Simulation summary

transition state for hydrolysis of the Ti-O bond of the Ti(OH)F2-OTi(OH)3 cluster model of TiO2 in water, 3 further explicit waters, in pure water, hydrolysis; at this point: Ti-O breaks by ωB97M-V/SMD//B3LYP-D4 => Ti(central)–O(leaving) Wiberg index 0.04, q_IAO(central Ti) 1.47 e, IAO-derived partial atomic charge on the O being displaced -0.79 e
alpha-aluminium oxide, C_O-Y_Al complex, charge +3, spin 1/2, about C1 symmetry, nucleus: O with 3 Al at 1.81 to 1.92 Å and 1 Y at 2.48 Å, 2.6 Å from the atom with the most spin by HSE06 => isotropic ¹⁷O HFCC -7.73 MHz, electron–nuclear dipolar coupling constant T for ¹⁷O (A∥ = A_iso + 2T) -3.76 MHz, oxygen-17 quadrupole coupling constant (QCC) 2.62 MHz, ηQ 0.89, atomic spin population (Voronoi partitioning) 0.024 electrons, net s-electron spin within the atom's projector augmented-wave sphere 0.001 electrons
In-Ga-Zn oxide (amorphous, 2:1:1 metal atomic ratio), O atom (bonded to 2 Ga and 1 Zn; to 2 Ga and 2 Zn without the defect; 3.10 Å from the defect) at interstitial H (charge -1; as H on metal; nearest metals In at 1.8 Å, Ga at 1.9 Å, Ga at 2.7 Å, Ga at 3.2 Å and In at 3.2 Å) by r2SCAN (remark: such values missed their lab check; a learned potential made the glass; the structure isn't a minimum in HSE06; usually not the lowest form at this charge; includes a lasting rearrangement of the glass) => ¹⁷O quadrupole coupling C_Q (eQV_zz/h) 4.96 MHz, asymmetry parameter η of the electric field gradient tensor 0.30
anatase-type TiO2 doped with 1 Ti-site P and 1 O-site N per 16 formula units, lowest-energy config. found, stress σ = 0, s.g. P1, ideal anatase axes a ≤ b by LDA (remark: the same calculation in PBEsol on the r2SCAN+rVV10 structure missed its lab check) => a-axis high-frequency permittivity ε∞ 6.75, ion-clamped dielectric constant along b 6.39, ε^∞_cc 6.09
magnesium interfacial diffusion at the coincidence-lattice interface of Cu(111) against Ta-terminated WC-type TaN(0001), 4:3 supercell match, relative rotation 30°, with the strain (-0.6% and -0.6%) applied to TaN by r2SCAN (remark: this method missed its lab check; an idealized interface) => segregation energy from the Cu lattice interior, most stable bulk site as reference (negative = stable segregation) -0.03 eV
the reaction Ta(CH3O)4(NH)* → Ta(CH3O)3(NH)* + CH3O* on N-terminated ε-TaN(10-11) by RPBE//rev-vdW-DF2 (remark: the barrier may be too low, as DFT didn't follow the whole path) => transition-state energy relative to the adsorbed reactant 0.03 eV
Ag substituting for Rh at the Σ3 (112)[1-10] symmetric tilt grain boundary in CsCl-type RhAl, one solute atom per 0.87 nm² by RPBE (remark: not checked against measurements) => impurity segregation energy at the most favourable site with respect to a substitutional lattice site in bulk RhAl (negative = exothermic) -0.90 eV
Si–N bond-breaking reaction between HF2⁻ and SiF2-NH in the Si3N4 model ring SiF2NH(SiH2NH) under aqueous conditions, associative attack at 1 molar etchant, with 3 more water molecules included explicitly by PBE0-D3(BJ)/SMD//B3LYP-D4 (remark: this method missed its lab check; rough, as its top isn't a saddle; ωB97M-V's Si-N barriers are far below those from measured etch rates) => activation free energy at 25 °C (largest rise from the reactants or any earlier minimum) 31.6 kJ mol⁻¹, per-bond log10 TST rate (rate in s⁻¹) for 1 M etchant at T = 25 °C 7.3
In-Ga-Zn oxide (amorphous, 1:4:1 metal atomic ratio), Ga atom (bonded to 4 O at 1.82 to 1.90 Å), sample 5, generated by quenching, no defect introduced by HSE06 on r2SCAN geometries (remark: such values missed their lab check; a learned potential made the glass) => ⁷¹Ga C_Q -15.5 MHz
uncovered (111) face of copper, Al atom (in AlCl2; bonded to 2 Cl, and to 3 Cu of the surface) of the adsorbed product of the step AlCl3 → AlCl2* + Cl*, coverage = 1.14/nm2 by PBEsol ΔSCF on r2SCAN+rVV10 geometries (remark: not checked against measurements; the product may have lower forms) => EB(Al 2p3/2) + Φ(adsorbate-free surface) − EB(Al 2p3/2 of Al bonded to 3 Cl in gas-phase AlCl3) -3.96 eV
bare rutile SnO2(110), reaction Sn(OiPr)2* + iPrOH(g) → Sn(OiPr)3* + H* (on O) at a top Sn atom (originally bonded to 5 O), 1.29 nm² cell by rev-vdW-DF2//r2SCAN+rVV10 (remark: not checked against measurements; a state may be metastable; sensitive to the slab's thickness) => reaction energy of the ligand uptake step -0.71 eV
wurtzite aluminium nitride, Hf_Al-H_i complex, most favourable atomic arrangement for each defect charge by DD-r2SCAN (remark: the pair may not be bound; not checked against measurements) => lowest principal value of the elastic dipole tensor for q = +2, EF = E_VBM (positive = expansive) 8.8 eV, intermediate principal value of the elastic dipole tensor (positive = expansive) for charge state +2, Fermi level at the VBM 9.5 eV, most positive principal value of the elastic dipole tensor for charge state +2, Fermi level pinned at the VBM (positive for an expansive defect) 21.6 eV
3C-carborundum, O_C-v_Si complex, most favourable atomic arrangement for each defect charge by HSE06 (remark: not checked against measurements) => lowest principal value of the elastic dipole tensor for q = +1, EF = E_VBM (positive = expansive) -4.2 eV, intermediate principal value of the elastic dipole tensor (positive = expansive) for charge state +1, Fermi level at the VBM -1.7 eV, most positive principal value of the elastic dipole tensor for charge state +1, Fermi level pinned at the VBM (positive for an expansive defect) 7.6 eV
B-niobia, Co_Nb by r2SCAN (remark: this charge state isn't settled) => distance between Co and its nearest neighbor O in the -2 charge state 1.86 angstrom, displacement of Co from the lattice site in charge state -2 0.26 angstrom
monoclinic HfO2 in P21/c, S on O's site next to a vacancy of O, on the O site with 3 Hf neighbours at a mean 2.08 Å and the O site with 3 Hf neighbours at a mean 2.08 Å, net spin 0 μB at charge 0 and 1 μB at charge -1, in a metastable form at charge 0 by r2SCAN + one-dimensional multiphonon theory with HSE06 coupling (remark: one charge is never the lowest (negative U); from an extrapolated curve; such values missed their lab check badly, and real capture can be far faster) => direct nonradiative multiphonon electron capture cross section at room temperature, initial charge state 0 1.4e-16 cm²
gaseous Re(CH3)Cl4 by ωB97M-V//ωB97X-D3(BJ) (remark: the singlet is spin-contaminated, so the true gap may be twice this; strong spin-orbit coupling is left out) => ΔEST (singlet minus triplet) 33.0 kJ mol⁻¹